DFT results

Compound & Space group & System & Method & Remark & Result \\
\hline
Ge–H bond oxidation in Ge(GeH3)3-H (germanium cluster model) by aqueous H2SO5 & - & concerted oxidation pathway, 3 extra explicit waters, 1 mol L⁻¹ pre-associated etchant & PBE0-D3(BJ)/SMD//B3LYP-D4 & this method missed its lab check; B3LYP-D4 and ωB97M-V disagree, so the saddle may be misplaced; ωB97M-V's barriers for Ge and SiGe are far above those from measured etch rates & Gibbs free energy of activation ΔG‡ at 25 °C for the greatest climb from the reactants or any previously reached minimum 82.2 kJ mol⁻¹; log10(k_Eyring/s⁻¹) per bond at 25 °C with 1 mol/L pre-associated etchant -1.6 \\
SiH2Cl2 adsorbed on bare 4H-SiC(11-20) & - & coverage 0.93 per nm², reacted: split into SiH2Cl (on C and Si) and Cl (on Si), 1 Si-Cl bond opened & rev-vdW-DF2//r²SCAN+rVV10 & the same calculation in r2SCAN+rVV10 missed its lab check; other products may be lower & reactive adsorption energy E_ads vs. gas-phase adsorbate (more negative = stronger binding) -3.11 eV \\
theta-Al2O3 & - & Mn in an interstitial position (Mn_i), ground-state configuration along the migration path & r2SCAN meta-GGA & not checked against measurements & V_rel (q = +2, EF = VBM) 16.5 Å^3; V_rel (q = +2, EF = CBM) 30.9 Å^3 \\
amorphous 3:2:1 indium-gallium-zinc oxide & - & O atom (bonded to 2 In and 1 Ga; 2.76 Å from the defect) at an O vacancy (charge +2; the missing O was bonded to 1 In, 2 Ga and 1 Zn; nearest metals In at 2.3 Å, Zn at 2.4 Å, Ga at 2.6 Å, Ga at 2.7 Å and Ga at 3.1 Å) & HSE06 on r²SCAN geometries & such values missed their lab check; a learned potential made the glass & C_Q(¹⁷O) 6.04 MHz \\
trigonal Nb2N & P-31m & substitutional Au on the Nb site (Au_Nb) & PBEsol on r²SCAN geometries & not checked against measurements & solution energy of Au relative to bulk Au and bulk Nb 3.28 eV \\
reaction cyclo[C(CH3)N(CH3)SiHN(CH3)]* → SiHN(C(CH3)(NCH3))(CH3)* on Ni/Si-terminated NiSi(010) (axes b < a < c) & - & - & RPBE//rev-vdW-DF2 & the top lies below the separated reactants or products & activation energy (Ea) relative to the adsorbed reactant state -0.02 eV \\
initially bare Mo(110), then modified (added S: 7.2 per nm²) & - & recoil ejection of S from the surface, kick along the outward normal to the S atom, which has 4 S-Mo bonds to the surface and lies 0.01 Å below the highest atom, 0.84 nm² cell at 0 K, one trajectory after a recoil of 6.345 eV & r²SCAN molecular dynamics & - & restoring force on the sulfur atom at t = 8.87 fs 3.98 eV/Å; restoring force on the sulfur atom at t = 19.83 fs 3.77 eV/Å; restoring force on the sulfur atom at t = 35.2 fs 1.79 eV/Å; restoring force on the sulfur atom at t = 53.36 fs 0.95 eV/Å; restoring force on the sulfur atom at t = 83.08 fs 0.38 eV/Å \\
the transition state of the gas-phase protolysis Nb(NH2)2Cl3 + NH3 → Nb(NH2)3Cl2 + HCl & - & singlet path & ωB97X-D3(BJ) & - & abs(ν_imag) 479 cm^-1; Hirshfeld partial charge summed over the first reactant's atoms -0.03 e \\
C2H5 adsorbed on the Ir(111) surface with 3.1 preadsorbed acetylacetonate ligands per nm² & - & 1.61 nm² cell, acac: acetylacetonate & rev-vdW-DF2 & the layer rearranges into a higher form than its reference, and a lower one may exist; the layer has a lower arrangement that the search missed; the search may have missed a lower arrangement of the layer & net atoms-in-molecules (AIM) charge of the adsorbate -0.14 e; work function shift upon adsorption 0.05 eV; upper end of the adsorbate's harmonic vibrational spectrum 3087 cm^-1 \\
cubic Al2Pt & Fm-3m & fluorite-type, (001)[110] shear at a fixed pressure of 4 GPa, other stresses relaxed, stresses and strains counted from the 4 GPa hydrostatic state & r2SCAN meta-GGA & - & normal strain εn across the shear plane at γ = 1.4% 0.0 %; normal strain εn across the shear plane at γ = 3.5% -0.1 %; normal strain εn across the shear plane at γ = 7% -0.5 % \\
reactant complex of the gas-phase abstraction Ir(EtCp)(CO)2 + CH3 → Ir(cyclo[C(CHCH3)CHCHCHCH])(CO)2 + CH4 & - & spin doublet & ωB97X-D3(BJ) & - & d(C–H) for the bond broken by the reaction 1.10 Å; MBO(C–H) for the bond broken during the reaction 0.94; r(C–H) for the bond made in the reaction 2.92 Å; C-H MBO (bond formed on reaction) 0.00 \\
amorphous indium-zinc oxide (5:1 In:Zn) & - & O atom (bonded to 4 In; 3.04 Å from the defect) at an O vacancy holding two H (charge 0; as two H on metals; the missing O was bonded to 2 In and 1 Zn; nearest metals Zn at 1.9 Å, In at 2.2 Å, In at 2.4 Å, Zn at 3.2 Å and In at 3.4 Å) & HSE06 on r²SCAN geometries & such values missed their lab check; a learned potential made the glass; the structure isn't a minimum in HSE06 & C_Q(¹⁷O) 2.20 MHz \\
IrSi & Pnma & dissolved Ga, rich limits set by the pure elements or spontaneous vacancies, ignoring other compounds & PBEsol on r²SCAN geometries & not checked against measurements & equilibrium Ea for interstitial diffusion from the ground-state site, Ir-rich 3.18 eV; equilibrium Ea for interstitial diffusion from the ground-state site, Si-rich 2.82 eV \\
Fe/Hf(0001) (single adatom) & - & - & transition-state theory on RPBE with PBEsol's prefactor & the same calculation in r2SCAN+rVV10 missed its lab check on barriers; the adatom is metastable, as it's lower once it enters or rearranges the surface; functionals disagree on its spin; the slab's magnetism may be an artefact; only a scale, as the barrier is under 3 kT & site-to-site jump frequency per path along the easiest direction at 400 °C 5.8e+11 s⁻¹ \\
orthorhombic ordered Mg0.5Zn0.5O & Pmc21 & substitutional Ba on the Mg site (Ba_Mg), alloy with an ordered atomic arrangement & r²SCAN with HSE06 band edges + a polaron self-interaction correction & - & ZPL position for electron capture by a center of charge +1 3.30 eV; structural relaxation energy after a defect of charge +1 captures an electron 0.59 eV; ⟨ħω⟩ (e⁻ capture, initial q = +1) 54 meV; Huang–Rhys factor (lower bound) for electron capture in the +1 charge state 10.9; classical CC-diagram barrier to nonradiative electron trapping by a defect of charge +1 3.10 eV; full width at half maximum of the emission band at room temperature for electron capture at charge +1 0.48 eV \\
2×1-reconstructed (001) face of Si0.5Ge0.5 otherwise covered with hydrogen & - & band of the antisymmetric deformation of GeH3 bonded to Si (4 modes per cell) at the reacting site after the step Ge2H6(g) → GeH3* + GeH3* (at the two atoms of one dimer (bare Si and bare Si)), 2.5 nm² supercell & DFT (PBEsol) & the product may have lower forms & intensity-weighted average harmonic wavenumber 842 cm^-1 \\